Computed values

Mg2WRh3 (space group P4/mmm), Ru substituting for Rh (next to 8 Mg and 4 Rh), 1 in 12 by BEEF-vdW => energy of substitution 1.41 eV
rhombohedral LiNbO₃ (space group R3c), Zn atom occupying a Nb lattice site (Zn_Nb), substituted fraction x = 1/8 by GGA-PBEsol => energy of substitution 10.96 eV
GeBi₂Te₄ (space group R3̄m), Cd atom occupying a Bi lattice site (Cd_Bi), substituted fraction x = 1/8 by optB86b-vdW (remark: doubtful: it includes the strain energy of another functional's geometry) => energy of substitution 0.34 eV
Sr₂Rh₄CuSb₃ (space group C222), Co atom occupying a Rh lattice site (Co_Rh) (site 1 of 3), substituted fraction x = 1/12 by MACE-MPA-0 (machine-learned potential) => energy of substitution 1.04 eV
AgCuIn₂Se₄ (space group I4̄2m), Sb atom occupying a Se lattice site (Sb_Se), substituted fraction x = 1/16 by PET-OMat-S (machine-learned potential) => energy of substitution 1.32 eV
HgZn₂SSe₂ (space group Pm), Al atom occupying a Zn lattice site (Al_Zn) (site 2 of 4), substituted fraction x = 1/8 by PET-MAD-S 1.6 (machine-learned potential) => energy of substitution -0.22 eV
Zr₆FeAs₂ (space group P31m), Si atom occupying an As lattice site (Si_As), substituted fraction x = 1/6 by r2SCAN meta-GGA => energy of substitution 1.01 eV
CdI2-type SiS2 (space group P-3m1), Ru substituting for Si, 1 in 9 by GGA-PBEsol (remark: doubtful: it includes the strain energy of another functional's geometry) => energy of substitution 1.19 eV
IrNi₃Si₄ (space group R3), Co atom occupying a Ni lattice site (Co_Ni), substituted fraction x = 1/12 by MACE-MPA-0 (machine-learned potential) => energy of substitution -0.40 eV
Sr₅Pb₃F (space group Fmmm), P atom occupying a F lattice site (P_F), substituted fraction x = 1/4 by HSE06 hybrid DFT (remark: doubtful: a label or description may not fit the structure that was computed) => energy of substitution 4.99 eV
inverse Heusler Fe₂CoAl, Ge atom occupying an Al lattice site (Ge_Al), substituted fraction x = 1/8 by SevenNet-l3i5 (machine-learned potential) => energy of substitution 0.52 eV
Cu₂As₂O₇ (space group C2/c), N atom occupying an O lattice site (N_O) (site 1 of 4), substituted fraction x = 1/28 by r2SCAN meta-GGA (remark: not the ground state) => energy of substitution 4.26 eV
Mn₂FeSn₃ (space group Cmmm), Al atom occupying a Sn lattice site (Al_Sn) (site 1 of 2), substituted fraction x = 1/18 by GGA-PBEsol => energy of substitution 0.17 eV
chalcopyrite ZnGeP₂, Cr atom occupying a Zn lattice site (Cr_Zn), substituted fraction x = 1/8 by GGA-PBEsol => energy of substitution 1.44 eV
Ag₂ZnSnS₃Te (space group P1), Bi atom occupying a Te lattice site (Bi_Te), substituted fraction x = 1/5 by GGA-PBEsol => energy of substitution 0.94 eV
Ga₃Al₂N₂As₃ (space group Cm), Pb atom occupying an Al lattice site (Pb_Al) (next to 2 N), substituted fraction x = 1/8 by r2SCAN meta-GGA (remark: doubtful: it includes the strain energy of another functional's geometry) => energy of substitution 2.16 eV
MoIr₃ (space group P6₃/mmc), Mn atom occupying a Mo lattice site (Mn_Mo), substituted fraction x = 1/6 by r2SCAN meta-GGA => energy of substitution 0.08 eV
Ni₂AuSn (space group I4/mmm), In atom occupying a Sn lattice site (In_Sn), substituted fraction x = 1/8 by HSE06 hybrid DFT (remark: doubtful) => energy of substitution -0.09 eV
Cd3HgZn3Te7 (space group R3m), Al substituting for Zn (site 1 of 3), 1 in 9 by DFT-LDA (remark: doubtful: it includes the strain energy of another functional's geometry) => energy of substitution 0.47 eV
Pt₂B (space group P6₃/mmc), Li atom occupying a Pt lattice site (Li_Pt), substituted fraction x = 1/16 by LAK (remark: doubtful: it includes the strain energy of another functional's geometry) => energy of substitution -1.10 eV
TaPd₂ (space group Immm), Mg atom occupying a Pd lattice site (Mg_Pd), substituted fraction x = 1/18 by GGA-PBEsol => energy of substitution 0.93 eV
Mg₃In₂Sn₃ (space group P1̄), Bi atom occupying a Sn lattice site (Bi_Sn) (next to 4 In, 6 Mg and 2 Sn), substituted fraction x = 1/12 by AM05 (remark: doubtful: it includes the strain energy of another functional's geometry) => energy of substitution 0.10 eV
CoAl₁₁ (space group P3̄m1), Ni atom occupying a Co lattice site (Ni_Co), substituted fraction x = 1/4 by GGA-PBEsol => energy of substitution -0.22 eV
stannite Cu₂HgSnSe₄, Pb atom occupying a Sn lattice site (Pb_Sn), substituted fraction x = 1/5 by GGA-PBEsol => energy of substitution 0.61 eV
RuRhCoAl₃ (space group P3m1), Fe atom occupying an Al lattice site (Fe_Al) (next to 6 Al, 3 Co, 2 Rh and 3 Ru), substituted fraction x = 1/18 by PET-OMat-S (machine-learned potential) => energy of substitution 1.65 eV
Si4CGe3 (space group Pmm2), Sn substituting for C, 1 in 4 by optPBE-vdW (remark: doubtful: it includes the strain energy of another functional's geometry) => energy of substitution -0.53 eV
Ba2Pd4AuSn3 (space group C222), Ga substituting for Sn (5-fold site), 1 in 9 by GGA-PBEsol => energy of substitution 0.10 eV
LuWO₄Cl (space group P1̄), I atom occupying a Cl lattice site (I_Cl), substituted fraction x = 1/4 by DFT-LDA (remark: doubtful: it includes the strain energy of another functional's geometry) => energy of substitution 1.04 eV
OsHCl6 (space group C2/m), Tc substituting for Os, 1 in 4 by SCAN+rVV10 (remark: doubtful: it includes the strain energy of another functional's geometry) => energy of substitution -1.57 eV
YSc₂InN₄ (space group Pmmm), Ge atom occupying an In lattice site (Ge_In), substituted fraction x = 1/4 by r2SCAN meta-GGA => energy of substitution 1.43 eV
InGa₃N₂Sb₂ (space group C2), Zn atom occupying an In lattice site (Zn_In), substituted fraction x = 1/4 by GGA-PBEsol => energy of substitution 0.19 eV
ZnGeSn₂O₆ (space group R3), Al atom occupying a Ge lattice site (Al_Ge), substituted fraction x = 1/4 by PET-MAD-S 1.6 (machine-learned potential) => energy of substitution -5.61 eV